DFT results

r2SCAN gives Mg$_{4}$In$_{2}$N (I4$_{1}$/amd, tetragonal) a magnetization M of 0.0 μB/atom. r2SCAN predicts that ScRhTe (P6$_{3}$mc, hexagonal) has a magnetization M of 0.0 μB/atom. r2SCAN+U predicts that Sc7W3O20 (P21212) has a calculated energy gap of 0.7 eV. DD-r2SCANH with spin-orbit coupling gives MgGa$_{2}$GeP$_{4}$ (I$\bar{4}$, tetragonal) a calculated energy gap of 1.7 eV. r2SCAN gives Na$_{12}$BiNb$_{3}$O$_{16}$ (R3m, rhombohedral) a V/N of 12 Å³ per atom. r2SCAN gives Ta$_{2}$Co$_{3}$Ir$_{3}$ (Im$\bar{3}$m, cubic) an enthalpy of formation of -0.4 eV per atom. HSE06 predicts that Zn$_{2}$SiO$_{4}$-I has a calculated energy gap of 4.8 eV. In experiments on Zn2SiO4 (R-3), the band gap is 5.4 eV (willemite). r2SCANh predicts that Be7PbGe8P16 (P-4) has a V/N of 18 Å³ per atom. r2SCAN predicts that Sc$_{6}$As$_{5}$Se (R3m, rhombohedral) has a magnetization M of 0.0 μB/atom. HSE06 gives Y3ScO6 (Ia-3) a calculated energy gap of 5.4 eV. r2SCAN gives the Ca$_{3}$CdF$_{8}$ (111) surface (Pm$\bar{3}$m, cubic) an ionisation energy of 8.3 eV. r2SCAN predicts that CaGaN (P4/nmm, tetragonal) has a mass per unit volume of 4.32 g/cm^3, a formation energy with respect to competing phases of -12 meV/atom, a crystal binding energy relative to isolated atoms of 4.10 eV per atom and a total density of states (TDOS) at E$_{F}$ of 0.14 per eV per atom. Experimentally, CaGaN (phase not stated) has a density of 4.268 g/cm³ (tetragonal, X-ray density). r2SCAN gives FeAl (P4/mmm, tetragonal) a mass per unit volume of 5.45 g/cm^3, a formation energy with respect to competing phases of 45 meV/atom, a crystal binding energy relative to isolated atoms of 4.33 eV per atom and a total density of states (TDOS) at E$_{F}$ of 0.50 per eV per atom. As measured, FeAl (Pm-3m) has a density of 5.56 g/cm³. r2SCAN+rVV10 predicts that the InTh$_{5}$Te$_{4}$ (100) surface (Pmma, orthorhombic) has a vacuum work function of 2.9 eV. r2SCAN gives Ba$_{3}$Ge$_{4}$Se (Pnma, orthorhombic) an enthalpy of formation of -1.1 eV per atom. r2SCAN gives Co2Ge (I4/mmm) a highest magnetic moment on any atom of 1.58 Bohr magnetons, a μ_0M_s of 0.98 T, an absolute spin polarisation at the Fermi level of 55 % and an energy advantage of parallel spin alignment over the best alternative arrangement of 50.6 meV per magnetic atom.